Calculated properties

clean Cu(111) compared with amorphous SiO2 with an OH density of 4.1 nm⁻², initial uptake of HfCl4 after the inhibitor 1,3-dimethylimidazol-2-ylidene (100 Pa; a layer with a one-molecule gap in each cell wherever it stays, which leaves SiO2 with none), precursor gas at 10 Pa
functional: transition-state theory on r2SCAN+rVV10 (no better than guessing on published processes)
remark: this method missed its lab check on sticking probabilities; first steps on ideal surfaces, not a film's selectivity; one patch of a glass that a learned potential made; the limits are for a further step that takes 1 s or no time; the slab has a lower form; this approach missed its lab check on selectivity; uptake on Cu(111) is rough; uptake on SiO2 may be too high
lower bound on the uptake rate on Cu(111) relative to that on SiO2 at 250 °C, as log10: -3.7
lower bound on the uptake rate on Cu(111) relative to that on SiO2 at 350 °C, as log10: -5.7
upper bound of log_10(r_Cu(111)/r_SiO2), r = uptake rate, at 250 °C: 0.0
upper bound of log_10(r_Cu(111)/r_SiO2), r = uptake rate, at 350 °C: 0.0